Calculated properties

Compound	Space group	Method	Result
cubic Zr6CuSn intermetallic	Pm-3	SG4	volume 21 Å3/atom
monoclinic Rb2KInI2Br2	P2/m	PET-OMat-S (machine-learned potential)	shear modulus (VRH average) 5.65 GPa; E_Hill 14.54 GPa; maximum zone-centre vibrational frequency of the computational cell 117.2 1/cm; energy relative to the composition-weighted average of Rb2KInBr4 and Rb2KInI4 in their P2/m forms 11.50 meV atom⁻¹; ν_VRH 0.288; isotropic aggregate VP 2.356 km s⁻¹